Computed values

According to r2SCAN, a Ga atom (bonded to 4 O at 1.80 to 1.88 Å) in amorphous indium-gallium oxide (1:2 In:Ga) (pristine structure from quench run 8) (remark: such values missed their lab check; a learned potential made the glass) has a C_Q(⁷¹Ga) of 21.9 MHz and an electric field gradient asymmetry parameter of 0.43.
At the LAK on r2SCAN geometries level, a Ga atom (bonded to 4 O; 3.62 Å from the defect) at an O vacancy (charge 0; the missing O was bonded to 2 Ga and 1 Zn; nearest metals Ga at 1.2 Å, Ga at 1.5 Å, Zn at 2.7 Å, Ga at 3.5 Å and Zn at 3.6 Å) in amorphous gallium-zinc oxide (2:1 Ga:Zn) (remark: such values missed their lab check; a learned potential made the glass; includes a lasting rearrangement of the glass) shows a C_Q(⁷¹Ga) of -28.9 MHz.
According to HSE06 on r2SCAN geometries, a Ga atom (bonded to 4 O; 3.70 Å from the defect) at an O vacancy (charge +2; the missing O was bonded to 1 In, 1 Ga and 2 Zn; nearest metals In at 2.2 Å, Zn at 2.3 Å, Ga at 2.5 Å, Zn at 2.6 Å and In at 3.6 Å) in amorphous In-Ga-Zn oxide (In:Ga:Zn = 3:2:1) (remark: such values missed their lab check; a learned potential made the glass; includes a lasting rearrangement of the glass) has a C_Q(⁷¹Ga) of 3.9 MHz.
At the LAK on r2SCAN geometries level, a Ga atom (bonded to 4 O; 2.73 Å from the defect) at an O vacancy holding one H (charge +1; as H on metal; the missing O was bonded to 1 In and 2 Ga; nearest metals Ga at 1.6 Å, In at 2.3 Å, Ga at 2.7 Å, Ga at 2.9 Å and Ga at 3.2 Å) in amorphous indium-gallium oxide (1:5 In:Ga) (remark: such values missed their lab check; a learned potential made the glass; includes a lasting rearrangement of the glass) shows a C_Q(⁷¹Ga) of 16.6 MHz.
At the HSE06 on r2SCAN geometries level, a Ga atom (bonded to 4 O at 1.83 to 1.88 Å) (the lower in coupling of 2 such) in glassy Ga2O3 (pristine structure from quench run 5) (remark: such values missed their lab check; a learned potential made the glass) shows a C_Q(⁷¹Ga) of 10.6 MHz.
According to r2SCAN, a Ga atom (bonded to 4 O; 3.98 Å from the defect) at interstitial H (charge -1; as a hydroxyl; nearest metals Ga at 2.5 Å, Zn at 2.6 Å, Ga at 2.7 Å, Zn at 2.7 Å and Zn at 2.7 Å) in amorphous gallium-zinc oxide (1:2 Ga:Zn) (remark: such values missed their lab check; a learned potential made the glass; metals trap two of the electrons, and in HSE06 such forms are almost never as stable as charge +1) has a C_Q(⁷¹Ga) of -12.0 MHz and an electric field gradient asymmetry parameter of 0.62.
At the LAK on r2SCAN geometries level, a Ga atom (bonded to 4 O; 2.85 Å from the defect) at an O vacancy (charge 0; the missing O was bonded to 3 Ga; nearest metals Ga at 1.6 Å, Ga at 1.6 Å, Ga at 2.9 Å, Zn at 3.7 Å and Ga at 3.7 Å) in amorphous gallium-zinc oxide (5:1 Ga:Zn) (remark: such values missed their lab check; a learned potential made the glass) shows a C_Q(⁷¹Ga) of 27.7 MHz.
At the LAK on r2SCAN geometries level, a Ga atom (bonded to 5 O; 3.77 Å from the defect) at an O vacancy holding two H (charge 0; as two H on metals; the missing O was bonded to 1 In, 2 Ga and 1 Zn; nearest metals Ga at 2.0 Å, Ga at 2.2 Å, In at 2.3 Å, Zn at 2.8 Å and Ga at 3.4 Å) in amorphous In-Ga-Zn-O (In:Ga:Zn = 2:3:1) (remark: such values missed their lab check; a learned potential made the glass) shows a C_Q(⁷¹Ga) of 10.5 MHz.
At the LAK on r2SCAN geometries level, a Ga atom (bonded to 4 O; 3.48 Å from the defect) at an O vacancy (charge +2; the missing O was bonded to 3 Ga; nearest metals Ga at 2.2 Å, Ga at 2.2 Å, Ga at 2.8 Å, Ga at 2.9 Å and Ga at 3.5 Å) in amorphous indium-gallium oxide (1:1 In:Ga) (remark: such values missed their lab check; a learned potential made the glass) shows a C_Q(⁷¹Ga) of -13.4 MHz.
According to LAK on r2SCAN geometries, a Ga atom (neighbours O at 1.82, 1.84, 1.85 and 1.85 Å; nearest metal Ga at 2.94 Å; 2.8 Å from the defect) at interstitial H (charge +1; as a hydroxyl; nearest metals Ga at 2.4 Å, Zn at 2.7 Å, Ga at 2.8 Å, Zn at 2.8 Å and Ga at 3.4 Å) in amorphous gallium-zinc oxide (1:1 Ga:Zn) (remark: such values missed their lab check; a learned potential made the glass) has a C_Q(⁷¹Ga) of 4.7 MHz and an electric field gradient asymmetry parameter of 0.30.
At the HSE06 on r2SCAN geometries level, a Ga atom (bonded to 4 O; 2.52 Å from the defect) at interstitial H (charge -1; as a hydroxyl; nearest metals Ga at 2.5 Å, In at 2.7 Å, In at 2.8 Å, In at 3.2 Å and Ga at 3.2 Å) in amorphous In-Ga-Zn-O (In:Ga:Zn = 1:4:1) (remark: such values missed their lab check; a learned potential made the glass; metals trap two of the electrons, and in HSE06 such forms are almost never as stable as charge +1) shows a C_Q(⁷¹Ga) of 11.8 MHz.
At the r2SCAN level, a Ga atom (neighbours O at 1.90, 1.91, 1.97 and 2.02 Å; H at 1.72 Å; nearest metal Ga at 3.11 Å; 1.72 Å from the defect) at an O vacancy with one H 4.4 Å away (charge +1; as H on metal; the missing O was bonded to 1 In and 2 Ga; the metals nearest to the vacant site are Ga at 2.1 Å, Ga at 2.5 Å, In at 2.7 Å, In at 3.1 Å and Ga at 3.2 Å) in amorphous indium-gallium oxide (2:1 In:Ga) (remark: such values missed their lab check; a learned potential made the glass) shows a C_Q(⁷¹Ga) of 13.4 MHz and an electric field gradient asymmetry parameter of 0.15.
At the LAK on r2SCAN geometries level, a Ga atom (neighbours O at 1.81, 1.81, 1.86 and 1.88 Å; nearest metal Zn at 2.79 Å; 2.4 Å from the defect) at interstitial H (charge +1; as a hydroxyl; nearest metals Ga at 2.4 Å, In at 2.6 Å, Zn at 2.7 Å, Ga at 2.9 Å and Zn at 3.4 Å) in amorphous InGaZnO4 of low density (5.24 g/cm³) (remark: such values missed their lab check; a learned potential made the glass) shows a C_Q(⁷¹Ga) of 10.1 MHz and an electric field gradient asymmetry parameter of 0.83.
At the HSE06 on r2SCAN geometries level, a Ga atom (bonded to 4 O; 3.70 Å from the defect) at an O vacancy holding two H (charge +2; as one H on metal and a hydroxyl; the missing O was bonded to 4 Zn; nearest metals Zn at 1.8 Å, Zn at 2.1 Å, Zn at 2.7 Å, Zn at 2.9 Å and Ga at 3.5 Å) in amorphous In-Ga-Zn-O (In:Ga:Zn = 1:3:6) (remark: such values missed their lab check; a learned potential made the glass; the sign means little, as η is near 1) shows a C_Q(⁷¹Ga) of 11.4 MHz.
According to r2SCAN, a Ga atom (bonded to 5 O at 1.81 to 2.07 Å) in amorphous In-Ga-Zn-O (In:Ga:Zn = 1:2:1) (pristine structure from quench run 7) (remark: such values missed their lab check; a learned potential made the glass) has a C_Q(⁷¹Ga) of 18.8 MHz and an electric field gradient asymmetry parameter of 0.70.
At the LAK on r2SCAN geometries level, a Ga atom (bonded to 4 O; 2.97 Å from the defect) at an O vacancy (charge +2; the missing O was bonded to 1 Ga and 3 Zn; nearest metals Zn at 2.3 Å, Zn at 2.4 Å, Zn at 2.6 Å, Ga at 3.0 Å and Zn at 3.4 Å) in amorphous In-Ga-Zn-O (In:Ga:Zn = 2:1:3) (remark: such values missed their lab check; a learned potential made the glass) shows a C_Q(⁷¹Ga) of 15.1 MHz.